Simulation summary

## hexagonal Mg2Si (magnesium silicide) (space group P-62m), Al_Si (site 2 of 2), sublattice concentration 1/18
GGA-PBEsol results
electronic DOS in a window of about ±0.4 eV centered on the Fermi energy: 0.252 states/eV per atom